Computed values

According to hybrid DFT (HSE06), the (001) surface of AlCl3 (C2/m) (ending in 3 Cl over 2 Al, from the bulk band edges) has an EA of 2.09 eV. At the r2SCAN+rVV10 with HSE06 band edges level, a sulfur-on-selenium antisite defect in ordered SrSe₀.₂S₀.₈ (C2/m, #12) shows an unpaired-spin count for q = +1 of 1 and an unpaired-spin count for q = 0 of 0.00. According to r2SCAN with HSE06 band edges, Ca vacancy in Ca3SeS2 (P-3m1) (site 1a at 0 0 0) has a (−1/−2) thermodynamic transition level above the valence band edge of 0.69 eV and a (−1/−2) thermodynamic transition level below the conduction band edge of 2.42 eV. At the r2SCAN with HSE06 band edges level, a sulfur-on-selenium antisite defect in Ag₂B₂SeS₃ (C2, #5) (remark: further charges may be stable; Its formation energy is below zero at every Fermi level, so either the crystal takes up this defect in bulk, or a competing phase that would limit it isn't listed) shows a zero-phonon line (ZPL) for hole capture at q = -2 of 2.37 eV, a Franck–Condon shift for hole capture at charge -2 of 0.41 eV, a mean phonon energy ħω for hole capture at q = -2 of 40 meV, a classical activation barrier to radiationless hole capture at a centre of charge -2 of 2.31 eV, a luminescence band maximum for radiative capture of a hole by the defect with charge -2 of 1.95 eV and a FWHM at 300 K of the luminescence from hole capture by a centre of charge -2 of 0.38 eV. At the hybrid DFT (HSE06) level, the La₂OSe₂ (101) surface (Pnma, #62) (Se (out of LaSe) termination above La (out of LaSe) and Se, from the bulk band edges) shows an EA of 3.64 eV. According to r2SCAN with HSE06 band edges, O on S's site in Au3SbS3 (R3c) (in the growth that favours it most) (remark: further charges may be stable) has a formation energy for EF in the middle of the band gap of 1.35 eV. According to DFT (r2SCAN), a hydrogen–silicon defect pair (Hᵢ–Si_C) in diamond (C) has an association energy (Si_C⁰ + Hᵢ⁺¹ → (Si_C–Hᵢ)⁺¹, energy released on pairing) of 0.24 eV and an association energy (Si_C⁰ + Hᵢ⁻¹ → (Si_C–Hᵢ)⁻¹, energy released on pairing) of -0.12 eV. According to DFT (r2SCAN), the TiV₃O₈ (001) surface (Cm, #8) (O termination above O, VO and V and, on the other side, O termination above O, VO and Ti) has an average surface energy of 0.62 J/m^2 and a half the trace of the mean surface stress tensor (tensile positive) of 3.7 N/m. According to DFT (r2SCAN), the SrPdSn₃ (112) surface (I4mm, #107) (Pd termination above SrSn₂ and, on the other side, Sn termination above SrSn₂) has an average surface energy of 0.60 J/m^2 and a half the trace of the mean surface stress tensor (tensile positive) of 0.9 N/m. At the r2SCAN+rVV10 level, BiRhS₂ (P3m1, #156) shows a computed band gap with SOC of 0.00 eV. At the r2SCAN+rVV10 level, PrI₂Cl (Cmcm, #63) shows a layer thickness z_max − z_min from atomic coordinates of 3.75 Å, an interlayer d-spacing of the bulk of 6.85 Å and a shortest interlayer contact distance d_min of 3.95 Å. According to DFT (r2SCAN), the La₅Si₃N₉ (111) surface (Cmce, #64) (N termination above N (out of SiN), Si, half a layer of N, Si (out of SiN), LaN, N, N and La) has a specific surface energy of 1.52 J/m^2. According to r2SCAN with HSE06 band edges, Li on Sr's site in Sr2Sb2O2Se3 (C2/m) (in the growth that favours it most) (remark: By its imaginary polar vibration the perfect crystal would distort at 0 K, and these numbers are for the undistorted form) has a formation energy for EF in the middle of the band gap of -0.16 eV. According to r2SCAN with HSE06 band edges, a barium substitutional on silicon in 4H-SiC (Wyck. 2a, frac. coords. 0 0 0) has an unpaired-spin count for q = +1 of 3, an unpaired-spin count for q = 0 of 2, an unpaired-spin count for q = -1 of 1 and an unpaired-spin count for q = -2 of 0.00. At the r2SCAN+rVV10 level, the NbBr₄ (100) surface (C2/m, #12) (Br termination above Br and 2 Br) shows a specific surface energy of 0.14 J/m^2. According to r2SCAN+rVV10 with HSE06 band edges, interstitial H in CsLiHgS2 (Cmme) (remark: further charges may be stable) has a (+1/−1) thermodynamic transition level above the valence band edge of 2.30 eV and a (+1/−1) thermodynamic transition level below the conduction band edge of 1.19 eV. According to DFT (r2SCAN), the Ag₂PdF₆ (001) surface (P4₂/mnm, #136) (Ag termination above 2 F) has an out-of-plane displacement of outer silver atoms (positive away from the slab centre) of -0.12 Å. According to r2SCAN with HSE06 band edges, hydrogen in an interstitial position in Mg₂GeSiN₄ (Pmn2₁, #31) (in the growth regime where the defect forms most readily) has a formation energy for EF in the middle of the band gap of 1.39 eV. At the DFT (r2SCAN) level, the Sc₂Se₃ (131) surface (C2/c, #15) (Sc₂Se₃ termination above Sc₂Se₃) shows a specific surface energy of 0.46 J/m^2. At the DFT (r2SCAN) level, the (101) surface of AgPdGaO4 (Imma) (ending in half a plane of Ga over Ag) shows a specific surface energy of 1.46 J/m^2. At the r2SCAN with HSE06 band edges level, an oxygen-site vacancy in GaGeO₃ (P3̄1m, #162) (in the growth regime where the defect forms most readily) shows a formation energy for EF in the middle of the band gap of 1.44 eV. At the DFT (r2SCAN) level, a carbon substitutional on sulfur in 2H-MoS₂ (P6₃/mmc, #194) shows a (0/−1) thermodynamic transition level above the valence band edge of 0.38 eV and a (−1/−2) thermodynamic transition level above the valence band edge of 1.06 eV. According to r2SCAN with HSE06 band edges, Al on Mg's site in MgSiAsP (Cc) (in the growth that favours it most) has a formation energy E_f of the defect with charge +1 for a Fermi level at the top of the valence band of -0.60 eV and a formation energy E_f of the defect with charge 0 for a Fermi level at the top of the valence band of 1.22 eV. At the r2SCAN with HSE06 band edges level, a nitrogen substitutional on sulfur in Sm₂Ti₂O₅S₂ (I4/mmm, #139) (remark: further charges may be stable) shows an unpaired-spin count for q = 0 of 1 and an unpaired-spin count for q = -1 of 0.00.